Calculated properties

optB86b-vdW predicts that HfSnS2Se2 [Pm] (remark: doubtful: it includes the strain energy of another functional's geometry) has a ΔH_f of -0.95 eV/atom.
r2SCAN+rVV10 gives a sheet of orthorhombic W2S3Te [Pmn21] (thickness 1 layer) (remark: doubtful: it includes the strain energy of another functional's geometry) a ΔH_f of -0.65 eV/atom.
RPBE predicts that In4Al3GaP8 [P3m1] (remark: doubtful: it includes the strain energy of another functional's geometry) has a ΔH_f of -0.38 eV/atom.
PET-OMAD-S (machine-learned potential) predicts that a sheet of TiZrSnS6 has a ΔH_f of -1.07 eV/atom.
DFT-PBE predicts that rhombohedral La3ScO6 [R3] has a ΔH_f of -3.38 eV/atom.
rev-vdW-DF2 predicts that triclinic Hf2ZrTiCl16 [P1] has a ΔH_f of -1.99 eV/atom.
DFT-PBE predicts that monoclinic CoNiSi4 [C2/m] has a ΔH_f of -0.45 eV/atom.
DFT (LDA) gives In3Ga2N2As3 [Cm] a ΔH_f of -0.16 eV/atom.